Simulation summary

Q: What does r²SCAN give for a neutral Y-on-W antisite in YWN3 (R3c) (40-atom cell)?
A: The average outward relaxation of the first-neighbor shell around the defect is 0.298 Å and the greatest distance moved by any host atom is 0.382 Å.

Q: What does r2SCAN+SOC give for the point defect In_Mg in MgAg₄Al₂ (R3̄m, no. 166) (1 in 4)?
A: The DOS near EF (about ±0.4 eV) is 0.288 states/eV per atom.

Task: estimate the r2SCAN+SOC result for the (110) Hf₂Pd₃Ag surface (P4mm, no. 99) (4.8 Å film) (remark: doubtful: it includes the strain energy of another functional's geometry).
Answer: surface energy 1.6 J/m²

Q: What does MACE-MPA-0 (machine-learned potential) give for ScCu₄P₂ (R3̄m, no. 166)?
A: The E_form is -0.4 eV/atom.

Task: estimate the HSEsol result for a neutral H interstitial in La3GeN (C2/m) (30-atom cell).
Answer: DOS near EF (about ±0.4 eV) 0.550 states/eV per atom

Task: estimate the HSE result for the neutral point defect V_Se (next to 1 Ta and 2 W) in a sheet of TaWS₂Se₂ (36-atom cell, from the pure elements) (remark: doubtful: it includes the strain energy of another functional's geometry).
Answer: formation energy E_f 2.7 eV

Task: estimate the WC result for a (001) slab of LuPO₄ (lutetium phosphate) (I4₁/a, no. 88) (11.0 Å film).
Answer: ionization potential (IP) 7.2 eV

Q: What does HSEsol give for CaPtSi (P2₁3, no. 198)?
A: The computed VBM–CBM gap is 0.0 eV.

Q: What does HSE03+SOC give for the (11-20) surface of GaAl3PSb3 (R3m) (6.4 Å film) (remark: doubtful: this k-mesh is coarse for a metal)?
A: The ionization potential (IP) is 5.3 eV.

Q: What does GGA-PBEsol give for the (0001) Mg₂RuIn surface (P6₃/mmc, no. 194) (16.7 Å film)?
A: The electron work function is 3.3 eV.

Task: estimate the r2SCAN+D3(BJ) result for the (010) MgHg₂Te₃ surface (Cc, no. 9) (13.7 Å film).
Answer: ionization potential (IP) 5.3 eV

Q: What does r²SCAN give for Ca₂AgInSe₄ (I4̄2m, no. 121)?
A: The C33 is 45.94 GPa, the C44 is 6.52 GPa, the VRH Poisson's ratio is 0.427, the polycrystalline longitudinal sound velocity is 3.463 km s⁻¹, the vt (polycrystal) is 1.239 km s⁻¹ and the Debye temperature from elastic constants is 132.3 K.